According to LDA, Sb2STe2 (R3m) (-0.5% biaxial strain in the (0001) plane) (remark: without LO-TO splitting) has a highest zone-center phonon of 210 cm-1.
At the MACE-MPA-0 (machine-learned potential) level, Cs2CuBiF6 (Fm-3m) (remark: without LO-TO splitting) shows a highest zone-center phonon of 378 cm-1.
According to PET-OMAD-S (machine-learned potential), tetragonal Ge₄SSe₃ (P4/mmm, tetragonal) (remark: without LO-TO splitting) has a highest zone-center phonon of 187 cm-1.
At the MACE-MPA-0 (machine-learned potential) level, trigonal FeCo₅Pd₂ (P3m1, trigonal) (remark: without LO-TO splitting) shows a highest zone-center phonon of 244 cm-1.